Simulation summary

PET-OMat-S (machine-learned potential) gives Mg2HfZrIr2Ga2 (space group P-4m2) a lowest zone-center optical phonon frequency (negative if imaginary) of 19.04 cm⁻¹.
MACE-MPA-0 (machine-learned potential) gives GaN₃SiSn (space group Cc) a lowest zone-center optical phonon frequency (negative if imaginary) of 77.02 cm⁻¹.